{"formula": "O-vacancy defect near the interface of an amorphous SiO₂ film on amorphous InGaZnO₄ (model #2)", "case": "1.8 Å into the amorphous SiO2 from interface 1, total charge 0, reaction: Si-Si + HCl → Si-Cl + H-Si", "xc": "r2SCAN", "remark": "one path at one site in one model; may include a change elsewhere in the stack; not checked against measurements", "forward barrier [eV]": 0.33, "reverse barrier [eV]": 3.57, "reaction energy (final less initial state) [eV]": -3.24}